Computed values

## Bi₂Te₃ (space group R3̄m, No. 166), Bi2Te3-type structure
r²SCAN+rVV10 results
Bader atomic charge on Te, site with 3 Bi neighbours: -0.43 e
Bader atomic charge on Bi, site with 6 Te neighbours: 0.76 e
Bader atomic charge on Te, site with 6 Bi neighbours: -0.66 e